First-principles data

Compound, Space group, System, Theory, Remark, Result
HfGeSi2O8, Immm, -, DFT (PBEsol), -, hole effective mass (harmonic mean over directions) 1.510 mₑ
Sc2InN3, Immm, "under uniaxial strain of -3% in the [010] direction, other dimensions fixed", DFT (PBE), doubtful, hole effective mass (harmonic mean over directions) 0.502 mₑ; E_strained − E_unstrained 12.13 meV/atom
SnPbSi2O8, Pm, -, TPSS, -, hole effective mass (harmonic mean over directions) 2.465 mₑ
B6N5P, R3, (0001)-plane biaxial strain: -2.4%, DFT (PBEsol), -, hole effective mass (harmonic mean over directions) 0.757 mₑ; E_strained − E_unstrained 23.12 meV/atom; mean in-plane stress σ_∥ (positive = tensile) -23.41 GPa
InScO3, C2/m, -, DFT (PBE), -, hole effective mass (harmonic mean over directions) 2.674 mₑ
Al4PAs2Sb, Aem2, -, DFT (PBE), doubtful, hole effective mass (harmonic mean over directions) 0.247 mₑ
MoSSe, Cm, (100)-plane biaxial strain: -2.4%, GFN1-xTB (tight binding), -, hole effective mass (harmonic mean over directions) 1.590 mₑ
ZrSi5C6, P3m1, -, SCAN, doubtful, hole effective mass (harmonic mean over directions) 0.580 mₑ
Hf2Zr2S3Se5, P3m1, -, DFT (r2SCAN), -, hole effective mass (harmonic mean over directions) 0.284 mₑ
AlIn2P2As, I-4m2, -, DFT (PBEsol), -, hole effective mass (harmonic mean over directions) 0.158 mₑ; Hill-averaged shear modulus G_H 33.46 GPa; E_Hill 86.41 GPa; elastic modulus C11 122.5 GPa; elastic modulus C12 32.38 GPa
Al3P2As, P3m1, -, PBE+D3, -, hole effective mass (harmonic mean over directions) 0.315 mₑ
Pb7Se6Te, C2/m, -, DFT (r2SCAN), doubtful, hole effective mass (harmonic mean over directions) 0.123 mₑ